r²SCAN+rVV10 gives C6H2Cl4 (P21/c) a calculated minimum direct band gap of 3.91 eV.